Crystal & Space group & System & Theory & Remark & Result & measured \\
\hline
Ba$_{2}$CuHgS$_{4}$ (barium copper mercury sulfide) & No. 123 & P-for-S substitution (5-fold site), substitution level 1/16 & r2SCAN meta-GGA & - & unit-cell edge length a 4.561 Å; c-axis lattice parameter 11.11 Å; d$_{avg}$ (doped site to nearest atom) 2.344 Å; per-atom volume change ΔV/V$_{0}$ -1.412 % & - \\
CuO & - & (101) film, about 8 Å thick & GGA-PBEsol & - & unit-cell edge length a 2.898 Å; unit-cell parameter b 5.867 Å; ⟨d$_{NN}$⟩ 1.855 Å; thickness between the outermost atoms 6.053 Å & - \\
Al$_{2}$AsSb & No. 115 & P-for-As substitution, substitution level 1/8 & GGA-PBEsol & - & unit-cell edge length a 4.178 Å; c-axis lattice parameter 5.918 Å; average nearest-neighbor distance at the 4-coordinate dopant site 2.424 Å; per-atom volume change ΔV/V$_{0}$ -0.719 % & - \\
intermetallic CrSn$_{2}$ & No. 180 & - & GGA-PBEsol & - & unit-cell edge length a 5.236 Å; c-axis lattice parameter 7.421 Å; volumetric mass density 8.181 g/cc; ⟨d$_{NN}$⟩ 2.888 Å; shortest interatomic contact 2.888 Å & - \\
Bi$_{3}$SbSe$_{3}$Te$_{3}$ & - & Br-for-Se substitution (next to 3 Bi) in a sheet, substitution level 1/6 & r2SCAN meta-GGA & - & unit-cell edge length a 4.371 Å; unit-cell parameter b 7.395 Å; thickness between the outermost atoms 7.320 Å; average nearest-neighbor distance at the 3-coordinate dopant site 3.085 Å; relative variation of the area per atom 2.925 % & - \\
In6AsSb5 & P3m1 & Sn substituting for Sb (site 4 of 5), 6.67% Sn & r2SCAN meta-GGA & - & unit-cell edge length a 4.592 Å; c-axis lattice parameter 22.41 Å; average nearest-neighbor distance at the 4-coordinate dopant site 2.786 Å; per-atom volume change ΔV/V$_{0}$ -0.075 % & - \\
Zr2NbMoC4 & P-1 & B substituting for C (next to 2 Mo, 1 Nb and 3 Zr), 1 in 16 & GGA-PBE & - & unit-cell edge length a 3.218 Å; unit-cell parameter b 5.575 Å; c-axis lattice parameter 5.608 Å; average nearest-neighbor distance at the 6-coordinate dopant site 2.309 Å; per-atom volume change ΔV/V$_{0}$ 0.540 % & - \\
intermetallic RuCuAl$_{2}$ & No. 123 & - & GGA-PBE & - & unit-cell edge length a 3.069 Å; c-axis lattice parameter 5.723 Å & - \\
Sr$_{4}$AlGa$_{3}$Ge$_{4}$ (strontium aluminum gallium germanide) & No. 187 & - & r2SCAN meta-GGA & doubtful: the k-mesh, or the interpolation on it, may be too coarse & unit-cell edge length a 8.562 Å; c-axis lattice parameter 4.725 Å; average nearest-neighbor distance around Al (CN = 3) 2.472 Å; average nearest-neighbor distance around Ga (CN = 3) 2.472 Å & - \\
Zn$_{2}$SSe & No. 156 & - & GGA-PBEsol & - & unit-cell edge length a 3.875 Å; c-axis lattice parameter 6.371 Å & - \\
Ba$_{2}$ZrPbO$_{6}$ (barium zirconium lead oxide) & No. 123 & - & GGA-PBEsol & - & unit-cell edge length a 4.242 Å; c-axis lattice parameter 8.440 Å; volumetric mass density 7.316 g/cc; ⟨d$_{NN}$⟩ 2.275 Å; average nearest-neighbor distance around Zr (CN = 6) 2.101 Å & - \\
KMo$_{3}$Se$_{3}$ (potassium molybdenum selenide) & No. 176 & - & r2SCAN meta-GGA & - & unit-cell edge length a 9.189 Å; c-axis lattice parameter 4.492 Å & a = 9.049, c = 4.493 Å (Tl2Mo6Se6 type, single crystal, X-ray diffraction) \\
HfSnO$_{4}$ (hafnium tin oxide) & No. 164 & P-for-O substitution (next to 3 Sn), substitution level 1/16 & PBE+D3(BJ) & - & unit-cell edge length a 3.244 Å; c-axis lattice parameter 9.758 Å; average nearest-neighbor distance at the 3-coordinate dopant site 2.582 Å; per-atom volume change ΔV/V$_{0}$ 7.432 % & - \\
HfSn$_{2}$GeN$_{4}$ & No. 8 & vanadium-for-Ge substitution, substitution level 1/4 & GGA-PBE & - & unit-cell edge length a 9.530 Å; unit-cell parameter b 5.913 Å; c-axis lattice parameter 5.347 Å; average nearest-neighbor distance at the 4-coordinate dopant site 1.879 Å; per-atom volume change ΔV/V$_{0}$ 0.090 % & - \\
Si2CGe & Pmn21 & B substituting for C, 12.5% B & GGA-PBE & - & unit-cell edge length a 3.417 Å; unit-cell parameter b 7.202 Å; c-axis lattice parameter 4.992 Å; average nearest-neighbor distance at the 4-coordinate dopant site 2.015 Å; per-atom volume change ΔV/V$_{0}$ 0.975 % & - \\
Ge$_{3}$SiO$_{8}$ & No. 5 & - & r2SCAN meta-GGA & - & unit-cell edge length a 7.050 Å; unit-cell parameter b 7.043 Å; c-axis lattice parameter 7.022 Å; β (conventional cell) 90.03 ° & - \\
Hf$_{4}$S$_{5}$ClSe$_{2}$ & No. 156 & long dopant–dopant distance & r²SCAN+D3(BJ) & - & unit-cell edge length a 7.270 Å; c-axis lattice parameter 12.02 Å; minimum Cl–Cl separation 5.892 Å & - \\
Mg$_{2}$ScGa$_{3}$O$_{8}$ (magnesium scandium gallium oxide) & No. 8 & Ge-for-Ga substitution (site 3 of 3), substitution level 1/6 & GGA-PBE & - & unit-cell edge length a 17.05 Å; unit-cell parameter b 3.307 Å; c-axis lattice parameter 5.728 Å; average nearest-neighbor distance at the 5-coordinate dopant site 1.892 Å; per-atom volume change ΔV/V$_{0}$ 1.145 % & - \\
InGa$_{3}$N$_{4}$ (indium gallium nitride) & No. 38 & Pb-for-Ga substitution (site 1 of 2), 8.33% Pb doping, in-plane biaxial strain of -0.5%, (010) orientation (pseudocubic {110}) & GGA-PBE & - & unit-cell edge length a 3.285 Å; unit-cell parameter b 6.756 Å; c-axis lattice parameter 9.334 Å; average nearest-neighbor distance at the 4-coordinate dopant site 2.268 Å; per-atom volume change ΔV/V$_{0}$ 1.740 % & - \\
HfTaC$_{2}$ (hafnium tantalum carbide) & No. 166 & N-for-C substitution, x_N = 25% & DFT-LDA & - & unit-cell edge length a 3.161 Å; c-axis lattice parameter 15.53 Å; average nearest-neighbor distance at the 6-coordinate dopant site 2.243 Å; per-atom volume change ΔV/V$_{0}$ -1.330 % & - \\
Ti2TaMoSe8 & Pmm2 & Mn substituting for Ti (site 1 of 2), 1 in 4 & rev-vdW-DF2 & - & unit-cell edge length a 3.410 Å; unit-cell parameter b 12.67 Å; c-axis lattice parameter 5.911 Å; average nearest-neighbor distance at the 6-coordinate dopant site 2.499 Å; per-atom volume change ΔV/V$_{0}$ -1.377 % & - \\
Ta$_{2}$O$_{5}$ (tantalum oxide) & No. 65 & N-for-O substitution (site 2 of 3), x_N = 5% & GGA-PBE & - & unit-cell edge length a 3.890 Å; unit-cell parameter b 13.15 Å; c-axis lattice parameter 3.894 Å; average nearest-neighbor distance at the 3-coordinate dopant site 2.091 Å; per-atom volume change ΔV/V$_{0}$ 0.565 % & - \\
AgO & I41/a & - & GGA-PBEsol & - & unit-cell edge length a 6.753 Å; c-axis lattice parameter 9.233 Å; volumetric mass density 7.814 g/cc; ⟨d$_{NN}$⟩ 2.044 Å; shortest interatomic contact 2.027 Å & a = 6.833, c = 9.122 Å (tetragonal, neutron powder diffraction); AgO (P21/c): density = 7.44 g/cm³ (298 K) \\
GaAl$_{5}$P$_{6}$ (gallium aluminum phosphide) & No. 8 & - & GGA-PBE & - & unit-cell edge length a 14.43 Å; unit-cell parameter b 3.886 Å; c-axis lattice parameter 9.274 Å & - \\
Co$_{4}$GeSi$_{3}$ & No. 146 & - & GGA-PBE & - & unit-cell edge length a 6.322 Å; c-axis lattice parameter 7.803 Å & - \\
CdNiTi$_{2}$O$_{6}$ (cadmium nickel titanium oxide) & No. 146 & - & GGA-PBE & - & unit-cell edge length a 5.194 Å; c-axis lattice parameter 14.34 Å & - \\
intermetallic Ti$_{2}$TaAl$_{5}$ & No. 123 & - & GGA-PBEsol & - & unit-cell edge length a 3.912 Å; c-axis lattice parameter 8.259 Å & - \\
Zn$_{3}$S$_{2}$Se & No. 156 & I-for-Se substitution (site 1 of 2), substitution level 1/8 & GGA-PBE & - & unit-cell edge length a 3.943 Å; c-axis lattice parameter 19.43 Å; average nearest-neighbor distance at the 4-coordinate dopant site 2.794 Å; per-atom volume change ΔV/V$_{0}$ 2.485 % & - \\
tetragonal Pb$_{3}$O$_{4}$ & - & - & GGA-PBEsol & - & unit-cell edge length a 8.824 Å; c-axis lattice parameter 6.659 Å & a = 8.806, c = 6.564 Å (tetragonal) \\
TiSnS4 & P2/m & - & PBE+D3(BJ) & - & unit-cell edge length a 5.572 Å; unit-cell parameter b 3.521 Å; c-axis lattice parameter 6.238 Å; volumetric mass density 4.001 g/cc; ⟨d$_{NN}$⟩ 2.467 Å; β (conventional cell) 91.22 ° & - \\
Mg$_{4}$ZnO$_{5}$ (magnesium zinc oxide) & No. 71 & - & GGA-PBE & - & unit-cell edge length a 3.019 Å; unit-cell parameter b 4.264 Å; c-axis lattice parameter 15.08 Å; volumetric mass density 4.150 g/cc; ⟨d$_{NN}$⟩ 2.122 Å; shortest interatomic contact 2.110 Å & - \\
spinel Cr$_{2}$CdS$_{4}$ & No. 227 & Pt-for-Cr substitution, x_Pt = 25% & GGA-PBEsol & - & unit-cell edge length a 10.16 Å; average nearest-neighbor distance at the 6-coordinate dopant site 2.419 Å; per-atom volume change ΔV/V$_{0}$ 0.427 % & - \\